When KLi2F3 (Immm) (-1.6% biaxial strain in the (010) plane) is calculated with HSE06, the lowest zone-centre optic mode frequency (negative when imaginary) is 93.26 cm⁻¹.
When Ti2NbCN2 (Imm2) is calculated with r2SCAN, the formation energy per atom is -1.47 eV per atom.